compound  symmetry  case  lab value  method  remark  result
Ag2NiGeS4  I-4  -  -  TM  doubtful: it includes the strain energy of another functional's geometry  formation energy per atom -0.18 eV/atom
Na₃LuBr₆  R3  -  -  r2SCAN meta-GGA  -  formation energy per atom -2.03 eV/atom
Ta₂NbSi₂  P4/mbm  -  -  r2SCAN meta-GGA  -  phonon contribution to the basal-plane electrical resistivity at 300 K 36.22 uOhm cm; ρc (phonon-limited, 300 K) 92.43 uOhm cm; electron-phonon mass enhancement parameter λ 0.731; mean free path le of conduction electrons at 300 K 3.203 nm
AlIn2GaO6  P-6m2  -  -  r2SCAN meta-GGA  -  volume 11.2 Å^3/atom
TaPt  P4/nmm  +3% biaxial strain in the (100) plane, other dimensions held  -  r2SCAN meta-GGA  -  electronic density of states near the Fermi level (within about 0.2 eV) 0.441 states/eV per atom; average vF 5.945 10⁵ m/s; strain energy 45.60 meV/atom; direction-averaged in-plane stress σip (positive for tension) 13.48 GPa
Cd₂I₃Cl₃  C2  -  -  DFT (PBEsol)  doubtful  unit-cell edge length a 12.62 angstrom; unit cell dimension c 10.22 angstrom
Sn₃SeS₅  R3  -2.25% uniaxial strain along [11-20], other dimensions held  -  HSE06+D3(BJ)  -  computed smallest valence-to-conduction band gap at the same k-point 2.117 eV; strain energy 5.158 meV/atom; axial stress under uniaxial loading (tensile positive) -3.374 GPa
Cd₂Zn₃O₅  R3m  on the lattice of Mg2Zn3O5  Cd0.4Zn0.6O (alloy, wurtzite, P63mc): optical gap = 2.95 eV (direct, electrodeposited polycrystalline film, optical transmission)  DFT-LDA  -  computed VBM–CBM gap 0.00 eV
Ni₂Ga₂Al  P3̄m1  -1% biaxial strain in the (0001) plane  -  SOGGA  -  volume 13.1 Å^3/atom
Li₂MgCdSb₂  P4̄m2  -  -  PBEsol on HSE06 bands + spin-orbit coupling  -  electron mobility averaged over all directions at 300 K 237.8 cm²/Vs; basal-plane electron mobility at 300 K 253.8 cm²/Vs; c-axis component of the electron mobility tensor at 300 K 205.8 cm²/Vs; Tr(μh)/3 at T = 300 K 189.2 cm²/Vs; 300 K ab-plane hole mobility μh 197.0 cm²/Vs; 300 K hole mobility along the crystallographic c axis 173.7 cm²/Vs
CsNa2SbS4  I-42m  -  -  r2SCAN meta-GGA  -  average high-frequency dielectric constant 3.564; isotropically averaged refractive index n(λ → ∞) 1.888; linear birefringence (e-ray index minus o-ray index) 0.013
Ni2Ga2Sn  P-3m1  -  -  RPA@r²SCAN  -  formation energy per atom -0.29 eV/atom